Calculated properties

According to MACE-MPA-0 (machine-learned potential), tetragonal Ba1 La1 Mg2 (No. 123) has a bulk modulus of 25 GPa.
At the DFT-PBEsol level, cubic In1 Ni1 Pd1 Ti1 (No. 216) shows a bulk modulus of 163 GPa.
According to PET-OMat-S (machine-learned potential), tetragonal Cu1 Rh2 Zr1 (No. 123) has a bulk modulus of 176 GPa.
According to MACE-MPA-0 (machine-learned potential), rhombohedral Ag1 Au3 In1 La1 (No. 160) has a bulk modulus of 77 GPa.
At the DFT-HSE06 level, trigonal C1 N2 Nb6 (No. 162) shows a bulk modulus of 280 GPa.
At the MACE-MPA-0 (machine-learned potential) level, tetragonal Cd2 Ge1 Si1 Sr2 (No. 99) shows a bulk modulus of 44 GPa.
According to PET-MAD-S 1.6+D3(BJ) (machine-learned potential), trigonal As8 Ga9 N1 (No. 157) has a bulk modulus of 73 GPa.
At the DFT-PBEsol level, Na2TlGaSe6 (Cm) shows a bulk modulus of 20 GPa.
At the DFT-PBEsol level, La2TaNb3Co4 (C222) shows a bulk modulus of 126 GPa.
At the PET-OMat-S (machine-learned potential) level, orthorhombic Ge1 Si1 Zr4 (No. 74) shows a bulk modulus of 111 GPa.
According to DFT-PBEsol, CuY3N (Pm-3m) has a bulk modulus of 90 GPa.
At the DFT-PBEsol level, NaHfZrN3 (C2/m) shows a bulk modulus of 141 GPa.
According to DFT-PBEsol, hexagonal Ga1 Ir1 Sc1 (No. 187) has a bulk modulus of 154 GPa.
According to DFT-PBEsol, trigonal C1 Mo2 N1 Ta2 (No. 164) has a bulk modulus of 277 GPa.
At the DFT-PBEsol level, tetragonal Al1 Ga1 In2 Se4 (No. 121) shows a bulk modulus of 34 GPa.
According to DFT-PBEsol, trigonal Nb1 Ta1 W4 (No. 164) has a bulk modulus of 279 GPa.